SrAu2S4 (I41/a) by r²SCAN => principal EFG component V_zz at the Au site 24.5 ×10²¹ V/m², Au quadrupolar asymmetry parameter η_Q 0.23